Simulation summary

MACE-MPA-0 (machine-learned potential) predicts that orthorhombic Au4In intermetallic (Imma) has a formation enthalpy of -0.07 eV per atom. rev-vdW-DF2 predicts that La3InTe6 (R3m) has a CBM effective mass of 0.41 mₑ. rSCAN gives NbMo3 (P21/m) a DOS within ~0.2 eV of E_F of 0.657 states/eV per atom. SevenNet-0 (machine-learned potential) predicts that monoclinic AuHgF5 (gold mercury fluoride) (C2/m) has a volume per atom of 18.8 Å^3/atom.